Calculated properties

Formula; Symmetry; Theory; Remark; Enthalpy of formation [eV/atom]
Nb4Ti4Se3S; I4mm, #107; SevenNet-l3i5 (machine-learned potential); doubtful: it includes the strain energy of another functional's geometry; -0.7